Calculated properties

crystal & space group & functional & result \\
\hline
AcPt2Tl & P6_3/mmc, no. 194 & DFT (r2SCAN) & density 14.32 g/cm³; cohesive energy 5.01 eV/atom; states at Fermi level 0.388 per eV per atom \\
BaMnS2 & Cc, no. 9 & a learned potential, on a structure that the potential relaxed and DFT didn't & volume by a learned potential, on a structure that it relaxed and DFT didn't 25.20 Å³ per atom; formation energy by a learned potential, on a structure that it relaxed and DFT didn't -1.680 eV per atom; energy above rivals by a learned potential, on a structure that it relaxed and DFT didn't 135 meV per atom \\
Ba2CoO3I & P4/nmm, no. 129 & r2SCAN+U+rVV10 & calculated least direct gap 1.15 eV \\
scandium sesquisulfide & Immm, no. 71 & r2SCAN+rVV10 & net moment 0.00 μB/atom \\